* ZnCdMg2Se4 in No. 121: HSE06 formation enthalpy -1.11 eV atom⁻¹
* Ni15ZnSi8O32 in No. 12: r²SCAN+U formation enthalpy -2.06 eV atom⁻¹
* MgMnTiP3O12 in No. 9: r²SCAN+U formation enthalpy -2.68 eV atom⁻¹
* Ba3BiMg8P8O32 in No. 2: r²SCAN0 formation enthalpy -2.89 eV atom⁻¹
* HgNO3 in P21: r²SCAN formation enthalpy -0.34 eV atom⁻¹
* Ti3Ca2O8 in No. 12: r²SCAN formation enthalpy -3.42 eV atom⁻¹
* Y3NTe3 in No. 14: r²SCAN formation enthalpy -1.77 eV atom⁻¹
* IrBa2O4 in No. 139: r²SCAN formation enthalpy -2.13 eV atom⁻¹